How well do first-principles methods describe rock-salt EuTe (Fm-3m)?

### TO phonon
| source | value | notes |
|---|---|---|
| expt. | 111.7 cm⁻¹ | 2 K, IR measurements |
| B3LYP | 91.6 cm⁻¹ | calculated |
| vdW-DF-cx | 123 cm⁻¹ | calculated |
| HSE06+D3 | 117 cm⁻¹ | calculated |
| vdW-DF2 | 96.1 cm⁻¹ | calculated |
| hybrid DFT (HSE06) | 101 cm⁻¹ | calculated |
| PBE0 | 101 cm⁻¹ | calculated |
| r²SCAN+rVV10 | 116 cm⁻¹ | calculated |
| DFT (r2SCAN) | 110 cm⁻¹ | calculated |
| r²SCAN+D3 | 115 cm⁻¹ | calculated |
| DFT-PBEsol | 123 cm⁻¹ | calculated |
| DFT-PBE | 109 cm⁻¹ | calculated |
| r²SCAN+D4 | 113 cm⁻¹ | calculated |
| revPBE | 101 cm⁻¹ | calculated |
| revPBE+D3 | 125 cm⁻¹ | calculated |

### Formation energy
| source | value | notes |
|---|---|---|
| expt. | -389.9 kJ/mol, or -2.021 eV/atom | formation enthalpy, rock-salt, 298 K |
| LAK | -1.769 eV/atom | calculated |
| revPBE | -1.685 eV/atom | calculated |
| r²SCANh | -2.036 eV/atom | calculated |
| rev-vdW-DF2 | -1.718 eV/atom | calculated |
| PBE0 | -1.956 eV/atom | calculated |
| r²SCAN0 | -2.118 eV/atom | calculated |
| AM05 | -1.663 eV/atom | calculated |
| DFT-PBEsol | -1.704 eV/atom | calculated |
| DFT (r2SCAN) | -1.968 eV/atom | calculated |
| HSEsol | -1.948 eV/atom | calculated |
| revPBE+D3 | -1.718 eV/atom | calculated |
| DFT (LDA) | -1.73 eV/atom | calculated |
| hybrid DFT (HSE06) | -1.934 eV/atom | calculated |
| DFT-PBE | -1.693 eV/atom | calculated |

### Lattice constant a
| source | value | notes |
|---|---|---|
| expt. | 6.6 Å | NaCl type, 298 K |
| expt. | 6.603 Å | NaCl type |
| r²SCAN+D3 | 6.51 Å | calculated |
| DFT-PBE | 6.522 Å | calculated |
| r²SCAN+rVV10 | 6.507 Å | calculated |
| rev-vdW-DF2 | 6.464 Å | calculated |
| hybrid DFT (HSE06) | 6.634 Å | calculated |
| DFT (LDA) | 6.301 Å | calculated |
| DFT-PBEsol | 6.375 Å | calculated |
| vdW-DF2 | 6.74 Å | calculated |
| B3LYP | 6.737 Å | calculated |
| HSEsol | 6.542 Å | calculated |
| DFT (r2SCAN) | 6.547 Å | calculated |
| PBE0 | 6.634 Å | calculated |
| optB88-vdW | 6.507 Å | calculated |
| BEEF-vdW | 6.658 Å | calculated |

### Band gap
| source | value | notes |
|---|---|---|
| expt. | 2.0 eV | - |
| expt. | 2.06 eV | optical gap, 1.7 K, 4f-5d edge, optical spectroscopy |
| DFT-PBE | 0.00 eV | calculated |
| LAK, on the r²SCAN+rVV10 structure | 0.00 eV | calculated |
| LAK | 0.00 eV | calculated |
| optB88-vdW | 0.00 eV | calculated |
| DFT (LDA) | 0.00 eV | calculated |
| revPBE+D3 | 0.00 eV | calculated |
| r²SCAN+U, with Eu²⁺ and U = 5 eV, on the r²SCAN+rVV10 structure | 0.73 eV | calculated |
| rev-vdW-DF2 | 0.00 eV | calculated |
| hybrid DFT (HSE06) | 0.75 eV | calculated |
| DFT-PBEsol | 0.00 eV | calculated |
| rVV10 | 0.00 eV | calculated |
| DFT (r2SCAN) | 0.00 eV | calculated |
| PBE0 | 2.19 eV | calculated |
| AM05 | 0.00 eV | calculated |

### Density
| source | value | notes |
|---|---|---|
| expt. | 6.48 g/cm³ | - |
| expt. | 6.461 g/cm³ | - |
| expt. | 6.45 g/cm³ | rock salt |
| r²SCAN+D3 | 6.73 g/cm³ | calculated |
| DFT (r2SCAN) | 6.57 g/cm³ | calculated |
| DFT-PBE | 6.64 g/cm³ | calculated |
| r²SCAN+rVV10 | 6.74 g/cm³ | calculated |

### Static dielectric constant
| source | value | notes |
|---|---|---|
| expt. | 6.9 | - |
| expt. | 8.23 | - |
| HSE06+D3 | 11.7 | calculated |
| HSEsol | 12 | calculated |
| B3LYP | 13.1 | calculated |